Compound & Case & Theory & Remark & Solute segregation energy, referenced to a substitutional site in bulk Mo (negative values favour segregation) [eV] \\
\hline
Ar at the Σ19 (116)[1$\bar{1}$0] symmetric tilt grain boundary in bcc Mo & preferred interstitial site, areal solute density 1/0.61 nm⁻² & r2SCAN & this method missed its lab check & -2.35 \\